Q: What does GGA-PBE give for a (11-20) slab of Si2CGe in P3m1 (7.1 Å thick film)?
A: The surface formation energy is 0.77 J/m².

Task: estimate the DFT-LDA result for a neutral Cu interstitial in NbWTe4 in P-6m2 (24-atom cell) (remark: doubtful).
Answer: electronic DOS in a window of about ±0.4 eV centered on the Fermi energy 0.375 states/eV per atom

Task: estimate the rev-vdW-DF2 result for neutral v_Se (site 1 of 3) in NbWSe3Te in P3m1 (24-atom simulation cell).
Answer: mean outward displacement of first-shell atoms from the defect site 0.187 Å and largest host-atom relaxation distance 0.402 Å

Task: estimate the HSE06@PBE result for Sb4Se3Te3 in Pmn21.
Answer: calculated Eg (direct) 0.740 eV

Task: estimate the rev-vdW-DF2 result for Pd4S in P-421c.
Answer: electronic DOS in a window of about ±0.2 eV centered on the Fermi energy 0.541 states/eV per atom

Task: estimate the GGA-PBEsol result for a neutral In interstitial in ScInO3 in R32 (40-atom cell, from the pure elements).
Answer: E_form 6.21 eV

Q: What does DFT-LDA give for a (110) slab of Ti4CN3 in P4/mmm (6.4 Å thick film)?
A: The vacuum work function is 3.44 eV.

In experiments on AlN (P63mc), the ionisation energy is 9.5 eV (air-exposed epitaxial film, unchanged after sputter and anneal, synchrotron ARUPS).
Task: estimate the GGA-PBEsol result for a (10-10) slab of layered hexagonal AlN (11.4 Å thick film).
Answer: IP 4.73 eV

Q: What does SCAN give for N_O (next to 1 Ge and 2 Sn) in ordered Sn0.5Ge0.5O2 in P2/c (1/16 substitution)?
A: The total magnetic moment per cell is 1 μB and the largest local magnetic moment (spin contribution) is 0.634 μB.

Q: What does GGA-PBE give for the (11-20) surface of hexagonal WO3 in P6/mmm (12.4 Å film)?
A: The IP is 7.01 eV.

Experimentally, NiMnSb (F-43m) has an ordered moment of 3.85 μB (half-Heusler, for Mn, spin moment only, XMCD sum rules).
Q: What does PW91 give for half-Heusler NiMnSb in F-43m?
A: The electronic DOS in a window of about ±0.4 eV centered on the Fermi energy is 0.273 states/eV per atom and the largest local magnetic moment (spin contribution) is 3.849 μB.

Task: estimate the PBE+D3 result for a (111) slab of L12 LiAl3 (16.3 Å thick film) (remark: doubtful).
Answer: electronic DOS in a window of about ±0.2 eV centered on the Fermi energy 0.411 states/eV per atom

Task: estimate the DFT-LDA result for neutral v_O (site 2 of 3) in MoO3-II in P21/m (O-rich environment, 32 atoms per supercell) (remark: doubtful: it includes the strain energy of another functional's geometry).
Answer: E_form 5.10 eV

Task: estimate the LAK result for InGaSb2 in P3m1 (remark: doubtful: it includes the strain energy of another functional's geometry).
Answer: formation energy per atom -0.24 eV atom⁻¹

Q: What does GFN1-xTB (tight binding) give for Cr_Mo (site 1 of 3) in ordered W0.25Mo0.75S0.5Se1.5 in Cm (1/6 substitution)?
A: The calculated largest spacing between adjacent energy levels near the Fermi level is 0.486 eV and the calculated energy gap between occupied and unoccupied states is 0.486 eV.

Task: estimate the GGA-PBE result for a (11-20) slab of delta-WN in P-6m2 (7.2 Å thick film).
Answer: surface formation energy 1.78 J/m²

Q: What does GGA-PBEsol give for a (001) slab of orthorhombic GdScO3 (10.9 Å thick film)?
A: The conduction band minimum below the vacuum level is 2.73 eV.

Q: What does GGA-PBEsol give for a (101) slab of rutile GeO2 (9.7 Å thick film)?
A: The mean nearest-neighbour distance is 1.815 Å, the film thickness measured between the outermost atomic centers is 9.061 Å and the minimum distance between any two atoms is 1.759 Å.

Task: estimate the GGA-PBE result for BeAlGaO4 in P21/m.
Answer: incompressibility 150 GPa

Task: estimate the GGA-PBE result for GaAlWO6 in P-421m.
Answer: atomic volume 10.4 Å³ per atom

Q: What does PET-MAD-S 1.6+D3(BJ) (machine-learned potential) give for neutral S_As in trechmannite (AgAsS2) (24-atom simulation cell, with respect to the elemental phases)?
A: The E_form is 1.36 eV.

Task: estimate the HSE06+D3(BJ) result for CdScInO4 in R3m.
Answer: calculated Eg (direct) 2.585 eV

Q: What does PBE+D3(BJ) give for a (100) slab of Mg2Ge3O8 in C2/m (9.7 Å thick film) (remark: doubtful: it includes the strain energy of another functional's geometry)?
A: The surface formation energy is 1.25 J/m².

Task: estimate the rev-vdW-DF2 result for a (100) slab of WMo5 in C2/m (7.7 Å thick film).
Answer: electronic DOS in a window of about ±0.2 eV centered on the Fermi energy 0.996 states/eV per atom

Q: What does r²SCAN give for a (100) slab of ordered Ta0.5Nb0.5P in Imm2 (6.7 Å thick film)?
A: The vacuum work function is 4.76 eV.

Task: estimate the GGA-PBEsol result for a (101) slab of RbFe2As2 in I4/mmm (7.2 Å thick film).
Answer: electronic DOS in a window of about ±0.2 eV centered on the Fermi energy 0.822 states/eV per atom, spin polarization P close to the Fermi level -50.94 % and largest local magnetic moment (spin contribution) 2.174 μB

Q: What does GGA-PBE give for a (11-20) slab of InPb in R-3m (3.5 Å thick film)?
A: The surface formation energy is 0.39 J/m².

Q: What does r²SCAN give for a neutral K vacancy in K2PdCl4 in P4/mmm (28-atom cell)?
A: The mean outward displacement of first-shell atoms from the defect site is 0.059 Å and the largest host-atom relaxation distance is 0.151 Å.

Q: What does DFT-LDA give for the (100) surface of SrScSi4 in I-4m2 (6.3 Å film) (remark: doubtful: it includes the strain energy of another functional's geometry)?
A: The surface formation energy is 0.97 J/m².

Measurements on bulk InGaO3 (β-Ga2O3 type, C2/m) find a band gap of 3.3 eV (approximate).
Q: What does HSE06@PBE give for a (0001) slab of InGaO3 in R-3 (19.1 Å thick film)?
A: The calculated VBM–CBM gap is 2.99 eV.

Task: estimate the PET-MAD-S 1.6 (machine-learned potential) result for Al substituting for Ge in GeSi2C2Sn in P3m1 (1 in 4).
Answer: ΔE_sub 0.57 eV

Q: What does AM05 give for NaScNCl in R3m?
A: The calculated largest spacing between adjacent energy levels near the Fermi level is 3.431 eV and the calculated energy gap between occupied and unoccupied states is 3.431 eV.